Compound; Symmetry; Case; Theory; Remark; Density of states within about 0.4 eV of the Fermi energy [states/eV per atom]
Pt6Se5STe6; P31m; -; r2SCAN; doubtful; 0.323
C4NbTa2Ti; No. 65; boron on the carbon site (next to 1 Nb, 4 Ta and 1 Ti), x_B = 25%; LAK; -; 0.291
N2TiZr; No. 166; neutral titanium vacancy, 28-site supercell; optB88-vdW; -; 0.303
MoTaW; No. 156; neutral molybdenum-on-tantalum antisite, 27-site supercell; PBE; -; 0.495
Co4CuSi7; No. 215; -; rev-vdW-DF2; -; 0.481
Br2N2NbTa; No. 156; -; PBE; -; 0.448
RhGe; P63mc; (11-20) surface, 7.4 Å film; PBE; -; 0.501
GeBiTe2; R-3m; -; PBE; -; 0.505